Calculated properties

[r2SCAN ΔSCF on r2SCAN+rVV10 geometries] fluorinated monoclinic HfO₂(1̄11) surface (18.3 F/nm²), surface Hf atom (bonded to 4 F and O, and to 2 O of the adsorbate; 0.3 Å above the adsorbate-free surface's top heavy atom) beside intact adsorbed Si(OEt)4, adsorbed at an areal density of 0.76/nm² (remark: its lab check passed, but had no case like this; the surface is metastable, as it has a lower form; a bond of the surface opens; less sure for a transition metal in a compound): hafnium 4f7/2 core-electron binding energy shift (ΔCEBE) from the same level in the substrate = 0.85 eV, Hf 4f7/2 XPS shift due to initial-state effects, measured from the substrate's own peak = 0.16 eV, final-state term of ΔEB(Hf 4f7/2) relative to the substrate peak = 0.69 eV